- lithium metaantimonate (R$\bar{3}$, no. 148): SCAN calculated band gap E$_{g}$ 3.69 eV
- ordered Ba$_{0.5}$Sr$_{0.5}$TiO$_{3}$ (I4mm, no. 107), -2% uniaxial deformation along [100]: PBEsol (remark: doubtful) direction-averaged hole mass m$_{h}$ (harmonic mean) 1.138 m0
- infinite-layer CaCuO$_{2}$: PBE lowest q = 0 optical phonon frequency ν$_{opt}$ (minus sign if imaginary) 76.94 cm^-1
- Rb$_{2}$TlBiCl$_{6}$ (Fm$\bar{3}$m, no. 225): SCAN calculated lowest direct bandgap 2.086 eV